interstitial H in amorphous InGaZnO4 (cooled at 270 K/ps), 168-atom sample no. 1 by r2SCAN + transition-state theory (remark: a learned potential made the glass; the activation energy is too high, to judge by measurements) -> activation energy of the defect's diffusivity (charge +1, 100 to 400 °C) 1.37 eV, log10 of the diffusivity's Arrhenius prefactor in cm²/s (charge +1, 100 to 400 °C) -0.5